DFT results

Task: estimate the r²SCAN+rVV10 result for an S atom (in SH; bonded to H, and to Si of the surface) of reacted H2S (split into SH (on Si) and H (on C)) on bare 4H-SiC(11-20) (coverage 0.93 per nm²) (remark: other products may be lower).
Answer: sulfur–hydrogen bond length 1.35 angstrom, sulfur–silicon bond distance to the surface 2.14 angstrom and z coordinate relative to the highest non-hydrogen atom of the slab without adsorbate 2.0 angstrom

Task: estimate the PBEsol ΔSCF on r²SCAN+rVV10 geometries result for a C atom (bonded to H and 2 C; one of 5 alike) of intact adsorbed aniline on bare In0.5Ga0.5As(110) (coverage 0.69 per nm²) (remark: its lab check passed, but had no case like this; the alloy is an ordered stand-in).
Answer: EB(C 1s) (adsorbate-free surface E_vac = 0, calibrated to one experimental line) 289.70 eV

Task: estimate the PBEsol ΔSCF on r²SCAN+rVV10 geometries result for a C atom (bonded to H, 2 C and Mg; one of 5 alike) of intact adsorbed MgCp2 on monoclinic ZrO2(-111) hydroxylated to 4.5 bridged OH groups/nm² (coverage 0.75 × 10¹⁴ cm⁻²) (remark: not checked against measurements; partly dissociated, with a bond stretched by over 18%; a bond of the surface opens).
Answer: C 1s XPS chemical shift vs. C bonded to H, 2 C and Mg in gaseous Cp2Mg -1.87 eV

Q: What does PBEsol on HSE06 geometries give for Al(C)–B(C) in diamond (C) (charge -1, spin 1/2, about C3v symmetry, nucleus: C with 4 C at 1.52 to 1.55 Å, 2.28 Å from the atom with the most spin, mean of 3 alike)?
A: The ¹³C isotropic hyperfine parameter a_iso is 36.6 MHz, the dipolar ¹³C hyperfine coupling constant T (A∥ = a_iso + 2T) is 4.58 MHz and the spin-up minus spin-down electron count in the atom's Voronoi cell is 0.040 electrons.

Task: estimate the LAK with a full core hole on r²SCAN geometries result for an O atom (of a hydroxyl; neighbours Zn at 1.93 Å (which has 5 O), In at 2.08 Å (6 O); H at 0.996 Å; 1.0 Å from the defect) at interstitial H (charge +1; as a hydroxyl; nearest metals In at 2.6 Å, In at 2.6 Å, Zn at 2.7 Å, In at 2.8 Å and In at 3.3 Å) in amorphous In-Ga-Zn oxide (In:Ga:Zn = 10:1:1) (remark: such values missed their lab check; a learned potential made the glass).
Answer: O K-edge XAS onset shift vs. the same atom in the defect-free structure 2.21 eV and shift in the center of gravity of the O K-edge absorption relative to the same atom without the defect 1.61 eV

Q: What does r²SCAN+rVV10//rev-vdW-DF2 give for the reaction Ir(C2H4)2(acac)* → Ir(C2H4)(acac)* + C2H4* on Ir(111) precovered with 2.5 acac per nm² (1.61 nm² cell, acac: acetylacetonate) (remark: the same calculation in rev-vdW-DF2 missed its lab check on clean surfaces' barriers; the barrier may be far too high, as the path may not begin at the reactant's lowest pose; it binds differently on the clean surface; the clean surface's value is doubtful)?
A: The transition-state destabilisation relative to the clean surface, both energies referenced to the gas (positive = less stable) is 2.84 eV.

Q: What does r²SCAN ΔSCF on HSE06 geometries give for a Ge atom (bonded to 3 Ge at 2.46 to 2.52 Å; 0.0 Å from the defect's centre; 0.6 Å into the Ge from the interface) at a Ge dangling bond (backed by three Ge) (charge -1; 0.6 Å into the Ge from the interface) in a stack of GeO2 on Ge(001) (remark: atoms' shifts narrowly missed their lab check; one small model of the interface)?
A: The Ge 2p BE shift vs. the same atom without the defect is -0.96 eV.

Task: estimate the ωB97M-V//ωB97X-D3(BJ) result for the reactant complex (RC) for RuCl4 + CH3CH(CH3)OH → Ru(CH3CH(CH3)O)Cl3 + HCl (protolysis, gas phase) (spin multiplicity 1) (remark: not checked against measurements; a ground state's spin is unsure).
Answer: enthalpy change from the free reactants at 298 K -72.7 kJ/mol

Task: estimate the DFT (r2SCAN) result for an O atom (bonded to 1 In and 3 Zn; to 2 In and 2 Zn without the defect; 2.88 Å from the defect) at an O vacancy holding one H (charge -1; as H on metal; the missing O was bonded to 4 Zn; nearest metals Zn at 1.8 Å, Zn at 1.9 Å, Zn at 2.1 Å, Zn at 2.1 Å and Ga at 3.5 Å) in amorphous In-Ga-Zn oxide (In:Ga:Zn = 5:1:6) (remark: not checked against measurements; a learned potential made the glass; it may ionize in a larger cell; metals trap two of the electrons, and in HSE06 such forms are almost never as stable as charge +1; without the cell's charged background, about 0.2 eV higher per unit of positive charge; with the core hole its sign may differ).
Answer: initial-state O 1s core-level shift (CLS) from the mean O binding energy in the defect-free film -0.33 eV and change in the atom's initial-state O 1s binding energy on introducing the defect -0.60 eV

Q: What does DFT (r2SCAN) give for Ti at the Ir(111)/TaN(0001) coincidence interface with Ta-terminated WC-type TaN (most open Ir site, solute density 1/1.02 nm⁻², coincidence cell 16:13, twist 13.9°, ε(TaN) = 2.7%, 2.7%) (remark: not checked against measurements; an idealized interface, with no sites tried inside the TaN)?
A: The energy change on moving the solute from a substitutional site in bulk Ir to the segregation site is 1.29 eV.

Task: estimate the DFT (r2SCAN) result for Ta impurity at the Sigma 11 (332) symmetric tilt boundary about [1-10] in fcc Cu (A = 1.20 nm² per solute) (remark: not checked against measurements).
Answer: E_seg^FS (substitutional site in bulk Cu → most stable site on either fracture surface, negative = bound) -0.21 eV

Task: estimate the harmonic transition-state theory on rev-vdW-DF2 result for the reaction H2* → 2 H* on Si-terminated MnP-type RhSi(011) (axes b < a < c) precovered with 8.8 Cl per nm² (A = 1.58 nm²) (remark: this method missed its lab check on clean surfaces' barriers).
Answer: log10(kf/s⁻¹) at 200 °C 12.9, log10(kf/s⁻¹) at 300 °C 12.9, log10(kf/s⁻¹) at 400 °C 12.9, log10(k_rev/s⁻¹) at 300 °C, per site at unit coverages 7.6 and log10 of the reactive sticking probability at 300 °C, assuming no blocking by the layer -1.2

Task: estimate the DFT (r2SCAN) result for Nb(Hf)–Zr(Hf) in m-HfO2 (in the q = +1 charge state).
Answer: O QTAIM charge (single atom, 3.0 Å from the defect centre, higher-valued of 2 site types there) -1.23 e, Q_O (Bader, single atom at r = 3.1 Å from the defect centre) -1.35 e, Q_Hf (Bader, single atom at r = 3.2 Å from the defect centre) 2.65 e, Q_O (Bader, single atom at r = 3.2 Å from the defect centre) -1.25 e, Q_O (Bader, single atom at r = 3.7 Å from the defect centre) -1.35 e and Q_O (Bader, single atom at r = 3.9 Å from the defect centre) -1.33 e

Task: estimate the rev-vdW-DF2 result for the reaction AlH(CH3)2* → Al(CH3)2* + H* on Al-terminated RuAl(100) precovered with 3.1 (Cp) per nm² (A = 1.61 nm²) (remark: this method missed its lab check on clean surfaces' barriers; it binds differently on the clean surface; the clean surface's cell may differ in width).
Answer: transition-state destabilisation relative to the clean surface, both energies referenced to the gas (positive = less stable) 0.83 eV

Task: estimate the r²SCAN with a full core hole result for an O atom (neighbours Ga at 1.83 Å (which has 4 O), Ga at 2.01 Å (6 O), In at 2.11 Å (5 O)) in a-InGaO (In:Ga = 1:1) (quenched, defect-free, sample ID 5, 1 eV broadening applied, energy calibrant: measured ZnO peak) (remark: such values missed their lab check; a learned potential made the glass).
Answer: rising-edge energy at 0.25 Mb in the O K-edge absorption spectrum 531.82 eV, E_centroid (O K-edge XAS, 528–548 eV) 538.64 eV, position of the 1st of 5 absorption peaks at the O K edge 533.4 eV, hν at the 2nd of 5 O K-edge absorption maxima 535.4 eV, energy of the 3rd of 5 peaks in the O K-edge XAS spectrum 537.6 eV and E_peak (O K-edge XAS, peak 4 of 5) 539.8 eV

Q: What does DFT (r2SCAN) give for a Zn(i) center in Ti3SiC2 [P63/mmc]?
A: The net Bader charge of zinc is -0.67 e, the Zn site moment, m(Zn) is 0 μB, the Ω_rel is 11.6 Å³, the d_min(Zn-Si) is 2.30 angstrom and the d_min(Zn-Ti) is 2.71 angstrom.

Q: What does DFT (r2SCAN) give for Ge(Si)–Te(Si) in Si (net spin moment: 1 μB for charge +1, 0 μB for charge 0) (remark: depends on the cell's size; this method missed its lab check)?
A: The donor level (+/0) above Ev is 0.68 eV and the donor ionization energy (+/0) is 0.10 eV.

Task: estimate the ωB97X-D3(BJ) result for gas-phase ligand exchange between MoOF4 and Al(C2H5)3 to form MoO(C2H5)F3 and Al(C2H5)2F.
Answer: ΔrS(298 K, 1 bar) 15.8 J/(mol K) and ZPE correction to ΔH_rxn 3.1 kJ/mol

Q: What does r²SCAN+rVV10 give for the band of the Si-C stretch of CH3 bonded to two Si (one mode per cell) at the reacting site after the step SiMe3(NMe2) → SiMe3* + NMe2* on bare β-Si3N4(0001) (1.5 nm² cell) (remark: the product may have lower forms)?
A: The average length of the stretching bonds is 1.917 angstrom and the Cartesian IFC between the bonded atoms in the bond direction is 9.7 eV/Å².

Task: estimate the HSE06-D3(BJ)//r²SCAN+rVV10 result for the reaction O-Ti(OMe)3* + H2O → O-Ti(OH)(OMe)2* + MeOH (co-reactant's ligand exchange; following O-H* + Ti(OMe)4 → O-Ti(OMe)3* + MeOH; the grafted Ti is bonded to one O and one OH of the surface) on low-cristobalite SiO2(101) carrying 4.9 single (Q³) SiOH groups per 100 Å² (simulation cell of area 1.63 nm²).
Answer: calculated initial band gap Eg of the thin slab with its surface states 5.65 eV, ε_HOMO of the starting slab relative to the vacuum level -7.62 eV, position of the initial slab's lowest empty electronic state relative to E_vac -1.96 eV, calculated gap between the highest occupied and lowest unoccupied levels of the thin slab at the transition state (surface states included) 5.84 eV, calculated HOMO–LUMO gap of the thin slab after reaction (including surface states, any gaseous by-product removed) 6.38 eV and ε_HOMO of the product slab relative to the vacuum level after removal of any volatile product -8.11 eV

Task: estimate the r²SCAN+rVV10 result for the etch step (*Ge)(*GeH)(*Si)Si(OH) + HF(g) + HF(g) → (*Ge)(*GeH)(*Si)SiF + HF(g) + H2O(g) (HF replacing OH, with a second HF as the proton's relay) on OH/H-terminated Si0.5Ge0.5(100) (OH on dimer Si, H on dimer Ge, on alternate sides of the row) (one Si at the site coordinated before the step to O at 1.66 Å, Si at 2.37 Å and Ge at 2.39 and 2.46 Å, 1.22 nm² simulation cell) (remark: this method missed its lab check on barriers; one random arrangement of the alloy).
Answer: reaction barrier with respect to the adsorbed reactant 0.73 eV, saddle-point energy relative to the separated reactants -0.47 eV, reverse barrier height referenced to the adsorbed products 0.83 eV and effective activation energy Ea,eff (largest uphill climb from any state to a later one, desorption included) 0.88 eV

Q: What does B2GP-PLYP-D3(BJ)//ωB97X-D3(BJ) give for gaseous Y(NH2)(NEtMe)2 (name: amidobis(ethylmethylamido)yttrium) (remark: not checked against measurements)?
A: The vertical ionization energy is 7.38 eV, the adiabatic ionization energy (rearranged cation) is 6.73 eV, the adiabatic electron affinity Eea is 0.33 eV and the anion vertical detachment energy is 0.61 eV.

Task: estimate the PBEsol + harmonic transition-state theory on rescaled r²SCAN geometries and vibrations result for P migration by the interstitial mechanism in TaSi2 [P6222] (on the way P takes a site of Si and pushes that atom out, in the slowest direction, within the (001) plane) (remark: not checked against measurements; one saddle of the network is mostly a move of host atoms, with an assumed prefactor; most of the impurity would be trapped at vacancies, so a measured diffusivity would be lower).
Answer: log₁₀ D (D in m²/s) at 100 °C -15.8, log₁₀ D (D in m²/s) at 400 °C -11.5, log₁₀ D (D in m²/s) at 800 °C -9.6, activation energy for diffusion from the Arrhenius slope at 400 °C 0.71 eV and log10 of the diffusion pre-exponential factor D0 (m²/s) at 400 °C -6.2

Task: estimate the DFT (r2SCAN) result for F(O)–Va(O) in bromellite (BeO) (charge-state-specific ground-state geometry) (remark: not checked against measurements).
Answer: relaxation volume (charge state +1, electron reservoir at the VBM) 0.2 Å³, relaxation volume for q = +1, EF at the CBM 8.1 Å³, change in formation energy per unit tensile biaxial strain in the (001) plane for charge state +1 with the Fermi level at the valence band maximum 68 meV/%, minimum ∂E_form/∂ε over orientations, uniaxial tension along [100] with lateral relaxation, charge state +1, Fermi level at Ev 18 meV/% and upper limit over orientations of the formation energy vs. tensile strain slope, uniaxial stress along [100], charge +1, Fermi energy at the valence band edge 29 meV/%